Within rev-vdW-DF2, Al_Si in TiSi(210) (top surface layer, Si/Ti-terminated) (axes b < c < a) is found to have an Al z-coordinate relative to the top atoms of the clean slab (positive towards vacuum) of 0.21 Å, an off-center displacement of Al of 0.22 Å, an Al–Si NN distance of 2.46 Å, an Al–Ti NN distance of 2.65 Å, a partial charge on Al from Bader analysis of -0.21 e and a max. host atom displacement of 0.10 Å.
Within rev-vdW-DF2, Al substituting for one Rh atom 2.2 Å beneath the stepped Rh(211) surface is found to have an Al z-coordinate relative to the top atoms of the clean slab (positive towards vacuum) of -2.24 Å, an off-center displacement of Al of 0.02 Å, an Al–Rh NN distance of 2.57 Å, a partial charge on Al from Bader analysis of 1.99 e and a max. host atom displacement of 0.05 Å.